Simulation summary

Crystal; Symmetry; System; Theory; Result
body-centered tetragonal In; -; -; M06-SX; "density of states within about 0.2 eV of the Fermi level 0.365 states/eV per atom; mean Fermi velocity 18.57 10⁵ m/s"
MoRu5; Cmmm; -; GGA-PBEsol; bulk modulus 330 GPa
Zr2InTe4; P2/m, monoclinic; -; HISS; volume 34 Å³ per atom
Na2MnF6; P-31m, trigonal; ferromagnetic; WC; largest spin moment on one atom 2.677 μB